Calculated properties

crystal; symmetry; system; method; result
tetragonal TiNb₂Al₂; P4/mbm, tetragonal; -; DFT (r2SCAN); density of electronic states g(E) within roughly 0.4 eV on either side of the Fermi level 0.725 states/eV per atom
hexagonal Hf₄AuZnC₂; P6̄m2, hexagonal; neutral Zn-on-Hf antisite (Zn_{Hf}) (site 1 of 2), simulation box of 32 atoms; r2SCAN+SOC; density of electronic states g(E) within roughly 0.4 eV on either side of the Fermi level 0.543 states/eV per atom
tetragonal K₂BaPtO₄; I4̄m2, tetragonal; -; DFT (PBEsol); density of electronic states g(E) within roughly 0.4 eV on either side of the Fermi level 0.911 states/eV per atom
hexagonal LaFe₃Ge₂; P6₃/mmc, hexagonal; In dopant on a Ge site (In_{Ge}), 1 of 12 replaced; hybrid DFT (HSE06); "density of electronic states g(E) within roughly 0.4 eV on either side of the Fermi level 0.419 states/eV per atom; spin polarization ratio near the Fermi energy -18.75 %; net μ_spin per cell 44.92 Bohr magnetons; maximum site-projected spin moment 2.973 Bohr magnetons"
cubic NiAl₇; Fm3̄m, cubic; Cu dopant on a Ni site (Cu_{Ni}), 1 of 4 replaced; DFT (r2SCAN); density of electronic states g(E) within roughly 0.4 eV on either side of the Fermi level 0.381 states/eV per atom
hexagonal Pt₂Si₃; P6₃/mmc, hexagonal; Rh dopant on a Pt site (Rh_{Pt}), Rh doping level: 6.25%; DFT (r2SCAN); density of electronic states g(E) within roughly 0.4 eV on either side of the Fermi level 0.265 states/eV per atom
cubic Pd₇Te; Fm3̄m, cubic; neutral Te vacancy defect (Vac_{Te}), simulation box of 32 atoms; optB86b-vdW; density of electronic states g(E) within roughly 0.4 eV on either side of the Fermi level 1.325 states/eV per atom
trigonal TiCoSi; P31m, trigonal; Lu dopant on a Ti site (Lu_{Ti}), 1 of 9 replaced; SCAN+rVV10; density of electronic states g(E) within roughly 0.4 eV on either side of the Fermi level 0.614 states/eV per atom
cubic Au₃Cu; Pm3̄m, cubic; Ta dopant on an Au site (Ta_{Au}), 1 of 24 replaced; DFT (PBEsol); density of electronic states g(E) within roughly 0.4 eV on either side of the Fermi level 0.389 states/eV per atom
hexagonal ordered Ti₂Ga₀.₅Al₀.₅N; P6̄m2, hexagonal; neutral Al vacancy defect (Vac_{Al}), simulation box of 32 atoms; DFT (r2SCAN); density of electronic states g(E) within roughly 0.4 eV on either side of the Fermi level 0.507 states/eV per atom
orthorhombic Ag₅Al; Pmmn, orthorhombic; Ge dopant on an Al site (Ge_{Al}), 1 of 4 replaced; hybrid DFT (HSE06); density of electronic states g(E) within roughly 0.4 eV on either side of the Fermi level 0.248 states/eV per atom
L10 NiFe; P4/mmm, tetragonal; Ir dopant on a Fe site (Ir_{Fe}), 1 of 16 replaced; DFT (PBEsol); "density of electronic states g(E) within roughly 0.4 eV on either side of the Fermi level 0.854 states/eV per atom; spin polarization ratio near the Fermi energy -19.83 %; net μ_spin per cell 48.49 Bohr magnetons; maximum site-projected spin moment 2.666 Bohr magnetons"